Calculated properties

crystal  space group  theory  result  expt.
tetragonal Sn4InAg3Ca2  P-4m2  r2SCAN  reflectance (450 nm) 56 %; reflectance (550 nm) 54 %; reflectance (633 nm) 50 %; reflectance (650 nm) 50 %  -
orthorhombic PdMg2O4  Imma  r2SCAN  volume 10.9 Å³ per atom  -
monoclinic V4CuLiO12  C2  r2SCAN  electron density of states mass 3.4 m_e; effective density of conduction states at 300 K 1.6e+20 per cm³; distance to the next conduction band of its spin 0.03 eV; distance to the conduction bottom of the other spin 2.15 eV; hole mass 3.3 m_e; hole density of states mass 2.3 m_e  -
monoclinic VIn2Cl2F2  C2/m  r2SCAN+U+rVV10  mean spins with what they induce (V) 3 μB  -
orthorhombic AcPmS3  Pnma  r2SCAN+rVV10  hole mass (along a) 1.0 m_e; hole mass (along b) 1.2 m_e; hole mass (along c) 1.4 m_e  -
cubic NaAt  Fm-3m  HSE06  calculated band gap 3.41 eV  -
WO3  Im-3  r2SCAN  bulk modulus 45 GPa  WO3 (P21/c): bulk modulus = 27 GPa
KMnPO4·H2O  Pmn21  r2SCAN+U  largest spin moment within a sphere 4.21 μB; mean spin splitting in the top 1 eV of filled states 0.003 eV; mean spin splitting in the bottom 1 eV of empty states 0.003 eV; best other order less best altermagnet 0.0 meV per magnetic atom  -
Sc5Cr2C7  Cmmm  r2SCAN  electrons per atom (filled shells, Sc 3d) 1.8; band centre from the Fermi level (filled shells, Sc 3d) -2.72 eV; electrons per atom (filled shells, Cr 3d) 5.0; band centre from the Fermi level (filled shells, Cr 3d) -2.37 eV; electrons per atom (filled shells, C 2p) 3.3; band centre from the Fermi level (filled shells, C 2p) -3.70 eV  -
orthorhombic SnZnSr2S5  Cmc2_1  r2SCAN  r2SCAN gap without the coupling 0.96 eV  -
monoclinic V2MnCaBa2F14  C2/c  r2SCAN+U  field gradient Vzz (V) -9.11 ×10²¹ V/m²; field gradient's asymmetry (V) 0.30; quadrupole coupling size (V) 11.5 MHz; highest NQR line (V) 2.43 MHz  -
CuAu14In  Amm2  r2SCAN  field gradient Vzz (Cu) 1.90 ×10²¹ V/m²; field gradient's asymmetry (Cu) 0.21; quadrupole coupling size (Cu) 10.1 MHz; highest NQR line (Cu) 5.09 MHz  -
NaPbMnO4  Imma  r2SCAN+U  nearest neighbours (Mn–O) 1.97 Å; nearest neighbours (Pb–O) 2.16 Å; nearest neighbours (Na–O) 2.20 Å  -
K2CeInBr8  P2/m  r2SCAN+U  electron density of states mass 1.3 m_e; effective density of conduction states at 300 K 3.9e+19 per cm³; distance to the next conduction band of its spin 0.20 eV; distance to the conduction bottom of the other spin 0.04 eV; hole density of states mass 19 m_e; effective density of valence states at 300 K 2.1e+21 per cm³  -
tetragonal ordered Ta0.5Nb2.5W  I4/mmm  r2SCAN  field gradient Vzz (W) -2.40 ×10²¹ V/m²; field gradient's asymmetry (W) 0.00  -
NbIBr3  Immm  r2SCAN+rVV10  mean Bader charge (Nb) 1.78 e; mean Bader charge (I) -0.40 e; mean Bader charge (Br) -0.46 e  -
Ce2Pd3Si3  Pmmn  r2SCAN  nearest neighbours (Si–Si) 2.38 Å; nearest neighbours (Pd–Si) 2.43 Å; nearest neighbours (Ce–Pd) 3.19 Å  -
tetragonal Al4AuCu3Sr2  P-4m2  r2SCAN  states at the Fermi level 0.45 per eV per atom  -
AgMnBr4  C2/m  HSE06  calculated gap of one spin 4.48 eV  -
orthorhombic Al2Pd3Sr  Cmcm  r2SCAN  mean Bader basin volume (Sr) 20.2 Å³; mean Bader basin volume (Pd) 26.8 Å³; mean Bader basin volume (Al) 8.3 Å³  -
cubic Ga3Ge  Pm-3m  r2SCAN  unscreened plasma energy of free electrons 12.13 eV; lowest plasmon 14.23 eV; plasmonic quality −ε1/ε2 at 633 nm 2.8; sunlight absorbed by an opaque piece 8 %; daylight through a 10 nm film 8 %; mean interband ε2 from 800 to 2500 nm 58  -
orthorhombic Mn2Zr3Si3  Cmcm  r2SCAN  states at the Fermi level per eV per atom of its element (Zr 4d) 0.45; states at the Fermi level per eV per atom of its element (Mn 3d) 0.48; states at the Fermi level per eV per atom of its element (Si 3p) 0.091  -
Sc3Al2Ge4  C2/m  r2SCAN  energy of formation -0.61 eV per atom  -
tetragonal Sn4NbHf  I4/mcm  r2SCAN  absorption of a small sphere in water (400 to 700 nm) 12 μm²/μm³; absorption of a small sphere in water (700 to 1350 nm) 4.4 μm²/μm³  -